Task: estimate the mBEEF result for half-Heusler TiPtGe [F-43m].
Answer: calculated min. direct gap 1.962 eV

Q: What does DFT (r2SCAN) give for monoclinic MgCd<sub>2</sub>SbClI<sub>2</sub> [#6]?
A: The formation energy per atom is -0.9 eV atom⁻¹.

Q: What does DFT (PBEsol) give for cubic Cs<sub>3</sub>TeH [#221]?
A: The Poisson's ratio ν<sub>H</sub> in the Hill approximation is 0.201, the polycrystalline longitudinal elastic wave velocity v<sub>l</sub> is 2.390 km s⁻¹, the polycrystalline shear wave velocity is 1.462 km s⁻¹ and the θ<sub>D</sub> from elastic constants is 141.9 K.

Task: estimate the DFT (LDA) result for AlB2N3 [Cm] (-1% biaxial strain in the (001) plane).
Answer: energy difference ΔE with respect to the unstrained lattice 2.985 meV/atom and average of the two in-plane principal stresses (tension taken as positive) -5.794 GPa

Task: estimate the hybrid DFT (HSE06) result for rhombohedral Nb<sub>2</sub>Fe<sub>3</sub>Co [#166].
Answer: DOS near E<sub>F</sub> (about ±0.2 eV) 0.590 states/eV per atom, spin polarisation in the vicinity of the Fermi level 61.55 % and maximum atom-resolved spin moment 3.199 μB

Q: What does DFT (r2SCAN) give for trigonal K<sub>3</sub>YNb<sub>2</sub>O<sub>8</sub> [#164] (remark: without LO-TO splitting)?
A: The top zone-centre optical mode is 898 cm-1.

Q: What does r²SCAN+rVV10 give for rhombohedral InSbGeTe<sub>4</sub> [#160] (+2% biaxial (0001) strain at constant perpendicular cell length) (remark: without LO-TO splitting)?
A: The top zone-centre optical mode is 165 cm-1.

Task: estimate the hybrid DFT (HSE06) result for Ca2La4Sn2ON [I4/mmm].
Answer: formation energy per atom -1.3 eV atom⁻¹